Calculated properties

AM05 run on trigonal Cd3BeSe2Te2 [P3m1] finished: volume per atom = 29 Å^3/atom
rigid-ion Morse (force field) run on GeSi2O6 [C222], +0.8% uniaxial strain along [100] finished: volume per atom = 15 Å^3/atom